{"compound": "Cl⁻ + HfCl2⁺ ion-pair channel of gas-phase HfCl3 under electron impact", "method": "B2GP-PLYP-D3(BJ)//ωB97X-D3(BJ)", "remark": "not checked against measurements", "minimum energy thermochemically required for the reaction at 0 K [eV]": 9.17}
{"compound": "the gas-phase ion-pair formation e⁻ + Ru(allyl)Br → Ru(allyl)⁺ + Br⁻ + e⁻", "method": "B2GP-PLYP-D3(BJ)//ωB97X-D3(BJ)", "remark": "not checked against measurements", "minimum energy thermochemically required for the reaction at 0 K [eV]": 6.98}